Simulation summary

[BEEF-vdW, on RPBE's structures] orthorhombic Mg₃Zr₅ (011) surface [Pmm2], slab: large: ΔE_ads of O* (DFT, BEEF-vdW) = -3.49 eV
[BEEF-vdW, on RPBE's structures] orthorhombic Sr₂NiSi (100) surface [Cmcm], slab: large: ΔE_ads of O* (DFT, BEEF-vdW) = -1.79 eV